PBEsol + Kubo-Greenwood gives C atoms randomly occupying interstitial sites in cobalt [P6₃/mmc] (12.0 defects per 100 lattice sites, initialized ferromagnetically, no phonons, orientationally averaged) (remark: not checked against measurements; functionals differ widely on it) a spin-up residual resistivity (spin parallel to the initial moments) of 75 μΩ·cm and a single-spin-channel residual resistivity ρ_0 (spin antiparallel to the initial magnetisation) of 120 μΩ·cm. PBEsol + Kubo-Greenwood gives FeSi₂ in amorphous form (melt-quenched, begun with parallel moments, atoms at rest) (remark: this method missed its lab check on glasses; the true value may be far higher, owing to localization; it may even be an insulator; such Si-rich glasses come out far too low; functionals differ widely on it; a learned potential made the glass) a residual resistivity of one spin channel alone (spin parallel to the starting moments) of 1600 μΩ cm and a residual resistivity of one spin channel alone (spin antiparallel to the starting moments) of 1600 μΩ cm.